{"compound": "hexagonal Pd₆GeSi₂", "space_group": "P6̄, no. 174", "method": "BEEF-vdW", "computed band gap E_g [eV]": 0.0}